Simulation summary

Crystal & Symmetry & System & Functional & Remark & Result \\
\hline
α-V2Mg2O7 & - & - & r²SCAN & - & vibrational frequency with the highest IR intensity 838 1/cm; infrared intensity I_IR of the strongest IR-active phonon 1414 km/mol; combined IR intensity of all vibrational modes 8584 km/mol; highest polar LO phonon frequency 1025 1/cm \\
Sn4(C2O4)(PO4)2 & P21/c & - & r²SCAN & - & distance to the convex hull 112 meV/atom; E_coh per atom 5.19 eV atom⁻¹; mass density 4.04 g/cm3; formation energy per atom including spin-orbit coupling -1.724 eV atom⁻¹ \\
tetragonal InAgCaF6 & #102 & - & r²SCAN & - & highest polar LO phonon frequency 522 1/cm \\
tetragonal SrHI & #129 & mobile holes (h⁺) & HSE06 + spin-orbit coupling & - & Seebeck coefficient at 300 K and a carrier concentration of 1e+18 cm⁻³ 454 μV/K; Seebeck coefficient at 300 K and a carrier concentration of 1e+19 cm⁻³ 260 μV/K; Seebeck coefficient at 300 K and a carrier concentration of 1e+20 cm⁻³ 99 μV/K; Seebeck coefficient at 300 K and a carrier concentration of 1e+21 cm⁻³ 31 μV/K \\
rhombohedral YAsO3 & #160 & at T = 300 K & r²SCAN & - & lattice thermal conductivity (k_L) 7.9 W/m-K; monoisotopic lattice thermal conductivity 7.9 W/m-K; lattice thermal conductivity at a grain size of 100 nm 4.5 W/m-K; lattice thermal diffusivity α_L 4.2 mm²/s; C_V per unit volume 1.87 MJ/(m³ K); heat-capacity-weighted anharmonic linewidth-to-frequency ratio in percent 2.2 \\
Ba3AlS4Br & Pnma & at 300 K & r2SCAN+rVV10 & - & third-order force as a percentage of the second-order force for classical thermal displacements 19; four-phonon share of heat-carrying phonon scattering in per cent 9; off-diagonal contribution to lattice thermal conductivity in percent 22 \\
orthorhombic PbI2O6 & #60 & - & r2SCAN+rVV10 & - & Pb phonon band center 72 1/cm; I phonon band center 198 1/cm; O phonon band center 392 1/cm \\
olivine CoPO4 & - & - & HSE & - & high-frequency dielectric constant ε_∞ 4.18; n 2.04; birefringence 0.352; R (below E_g) 0.118; electronic polarizability volume 8.23 Å³ per formula unit \\
triclinic BiSrBaSbO6 & #2 & - & r²SCAN & - & vibrational frequency with the highest IR intensity 313 1/cm; infrared intensity I_IR of the strongest IR-active phonon 888 km/mol; combined IR intensity of all vibrational modes 10318 km/mol; highest polar LO phonon frequency 659 1/cm \\
rhombohedral SnZnAsP & #160 & at T = 600 K & r²SCAN & - & lattice thermal conductivity (k_L) 8.8 W/m-K; monoisotopic lattice thermal conductivity 9.0 W/m-K; lattice thermal conductivity at a grain size of 100 nm 4.4 W/m-K; lattice thermal diffusivity α_L 5.2 mm²/s; C_V per unit volume 1.69 MJ/(m³ K); heat-capacity-weighted anharmonic linewidth-to-frequency ratio in percent 2.1 \\
monoclinic Rb2GeSe3 & #12 & electron transport & HSE06 + spin-orbit coupling & - & (PF/τ)_max (300 K) 4.5 ×10¹⁰ W/(m K² s); (PF/τ)_max (600 K) 11 ×10¹⁰ W/(m K² s); (PF/τ)_max (900 K) 16 ×10¹⁰ W/(m K² s) \\
hexagonal Nb3SnS6 & #193 & - & r²SCAN & without LO-TO splitting & ω_max(Γ) 400 1/cm \\
hexagonal CuCaP & #194 & - & HSE06 + spin-orbit coupling & - & Seebeck tensor component S_aa at 300 K without doping 447 μV/K; Seebeck tensor component S_aa at 600 K without doping 240 μV/K; Seebeck tensor component S_aa at 900 K without doping 175 μV/K; intrinsic Seebeck coefficient along the c axis at 300 K -195 μV/K; intrinsic Seebeck coefficient along the c axis at 600 K -176 μV/K; intrinsic Seebeck coefficient along the c axis at 900 K -176 μV/K \\
hexagonal BaVS3 & P63/mmc & - & r²SCAN & - & percentage change in lattice constant a for a volume change of 1% 0.37; Δc/c (%) per 1% ΔV/V 0.26 \\
orthorhombic HfNd2S5 & #62 & at T = 600 K & r²SCAN & - & upper cut-off frequency enclosing 50% of the integrated spectral thermal conductivity κ(ω) 45 1/cm; upper cut-off frequency enclosing 90% of the integrated spectral thermal conductivity κ(ω) 114 1/cm \\
triclinic C18H15AgN4O4 & #2 & electron transport & r2SCAN + spin-orbit coupling & The electrons are so heavy that they may hop rather than move in bands, which the calculation assumes & Seebeck coefficient at 300 K and a carrier concentration of 1e+18 cm⁻³ -743 μV/K; Seebeck coefficient at 300 K and a carrier concentration of 1e+19 cm⁻³ -544 μV/K; Seebeck coefficient at 300 K and a carrier concentration of 1e+20 cm⁻³ -345 μV/K; Seebeck coefficient at 300 K and a carrier concentration of 1e+21 cm⁻³ -138 μV/K \\